## gas-phase dissociation MgMeCl → MgCl + CH3
PBE0-D3(BJ)//ωB97X-D3(BJ) results
remark: not checked against measurements
ΔE_diss(0 K): 2.58 eV

## an O vacancy with added S near the interface of amorphous Al2O3 on amorphous InGaZnO4, 6.4 Å into the amorphous InGaZnO4 from interface 1
hybrid DFT (HSE06) results
remark: one site in one model; its depth differs with its charge
net spin moment, q = +3: 1 μ_B
shortest interatomic distance from the S atom to a bonded neighbour, O, charge state +3: 1.549 Å
IAO atomic charge of S for the defect in charge state +3: 0.35 e
peak single-atom spin from Hirshfeld population analysis, on S, in the +3 charge state: 0.42 μ_B

## Si3H8* dissociation to SiH3SiH2SiH2* + H* over Cl-precovered (10.3 nm⁻²), Si-terminated C54-TiSi2(111), 1.36 nm² cell
r²SCAN+rVV10//rev-vdW-DF2 results
remark: not checked against measurements; the surface itself rearranges; the layer rearranges into a lower form than its reference; an adsorbed state may be short-lived; it may split as it lands; the layer has a lower arrangement that the search missed; may include a further rebuilding of the surface
reaction energy E_rxn, non-interacting separate adsorbates: 0.05 eV

## gas-phase reaction e + SrCl2 → SrCl + Cl⁺ + 2e
CCSD(T)//ωB97X-D3(BJ) results
remark: not checked against measurements
reaction threshold energy from thermochemistry at 0 K: 17.74 eV

## a free-standing (100) film of 6 cation layers cut from antipolar orthorhombic (Pbca) ZrO2, indexed on a 10.1 × 5.3 × 5.1 Å cell, with 1 × (3 O replaced by 2 N) on each face per 27 Å² cell
r²SCAN on r²SCAN+rVV10 geometries results
remark: not checked against measurements
specific surface energy (mean of both faces, relative to the crystal and free NH3 and H2O at 0 K): 4.85 J/m2
excess energy over the bulk monoclinic (P21/c) polymorph and free NH3 and H2O molecules at 0 K: 1390.3 meV per cation
ΔE_bulk of the parent phase relative to the m-phase (P21/c): 39.8 meV per cation
oxygen-to-nitrogen exchange reaction energy of the bare film with NH3, evolving H2O, per 3 O replaced by 2 N (negative when favoured): 4.966 eV
absolute vacuum-level difference between the two surfaces: 0.00 eV

## 1L MoS2 covered by amorphous SiO2, O dangling bond (backed by one Si) (charge +1; 0.3 Å into the amorphous SiO2 from the interface; nearest its centre are O at 0.0 Å, S at 1.6 Å and Si at 1.7 Å) in a stack
PBEsol on HSE06+D3(BJ) geometries results
remark: atoms' shifts narrowly missed their lab check; one small model of the interface; atoms move off their sites
initial-state O 1s XPS shift produced by the defect at a single atomic site 0.0 Å from its center: 2.65 eV
initial-state S 2p XPS shift produced by the defect at a single atomic site 1.6 Å from its center: 2.88 eV
initial-state Si 2p XPS shift produced by the defect at a single atomic site 1.7 Å from its center: 1.49 eV
average initial-state O 1s BE shift due to the defect for 2 atoms 2.6 Å from its center: 0.87 eV
initial-state O 1s XPS shift produced by the defect at a single atomic site 2.7 Å from its center: 1.02 eV
average initial-state S 2p BE shift due to the defect for 2 atoms 3.4 Å from its center: 0.49 eV

## aq. reaction producing NH3 + Ti(OH)3(OOH) from H2O2 + Ti(OH)3(NH2), undissociated molecules at 1 mol/L in pure water, no explicit solvent
ωB97M-V/C-PCM//B3LYP-D4 results
remark: checked against only a few measurements
Δ_rG(25 °C): -28.2 kJ/mol

## the gas-phase dissociation AlCpH2⁺ → AlH2⁺ + Cp
ωB97M-V//ωB97X-D3(BJ) results
remark: not checked against measurements
ΔE_diss(0 K): 2.23 eV

## diamond cubic Si, Li interstitial
r²SCAN with HSE06 band edges results
remark: a lower state may be missing
maximum stable charge state, q_max: 1 e
lowest stable charge state: 0.00 e

## low quartz (SiO2), B substituting for Si neighboring an O monovacancy, charge 0, C1 symmetry, local vibrational mode: the highest of 4, mainly a stretch of O-B
PBEsol at r²SCAN's lattice results
remark: its lab check passed, but had no case like this
harmonic vibrational wavenumber: 1352 1/cm

## Zr-doped ZnO (P63mc, 2.78% of Zn sites substituted, 1.2×10²¹ cm⁻³), periodic array of neutral dopants, at the undoped r2SCAN lattice, no spin-orbit coupling
DFT (r2SCAN) results
remark: the same calculation in HSE06 missed its lab check
calculated shift in bandgap energy from the undoped to the doped crystal (host-like band edges): -0.039 eV

## 4H-SiC (P6_3mc), interstitial Si, net spin 1 μB at charge +3 and 0 μB at charge +2
hybrid DFT (HSE06) results
remark: one charge is never the lowest (negative U); such values missed their lab check
FWHM at 0 K of the luminescence from electron capture by a centre of charge +3: 0.38 eV

## the aqueous oxidation of the Ge-Ge bond of GeH2F-GeH3 (a cluster model of germanium) by H2O2, 3 further explicit waters, etchant at 1 mol/L, multistep oxidation
PBE0-D3(BJ)/SMD//B3LYP-D4 results
remark: this method missed its lab check
Gibbs energy change ΔG for forming the prereaction complex from the separated reactants at 25 °C: 27.2 kJ/mol
G(adduct intermediate) − G(separated reactants) at 25 °C: 66.8 kJ/mol
Gibbs energy of the second transition state relative to the separated reactants (2 Ge-O bonds form, Ge-Ge breaks and O-O breaks, 25 °C): 117.4 kJ/mol
Gibbs free energy of the product complex relative to the separated reactants at 25 °C: -329.9 kJ/mol

## a-InGaZnO (In:Ga:Zn = 1:4:1) with one O atom replaced by N, at an O site originally bonded to Ga at 1.81 Å, Ga at 1.87 Å, Zn at 1.94 Å
hybrid DFT (HSE06) results
remark: a learned potential made the glass; not checked against measurements, and a related check on crystals missed; one site in one model
ε(+/−) − E_v: 1.88 eV

## a-Si3N4 surface bearing 4.3 NH2 groups and 4.3 NH groups per nm², reaction W(CO)6 → W(CO)5* + CO, 1.16 nm² cell
r²SCAN+rVV10 results
remark: its edge-sharing tetrahedra may be unusually reactive; one patch of a glass that a learned potential made; the slab has a lower form
W–N bond length of the newly formed bond in the product: 2.35 Å

## gaseous SiMe(OH)2, name: dihydroxo(methyl)silicon
ωB97X-D3(BJ) results
zero point energy (ZPE): 1.766 eV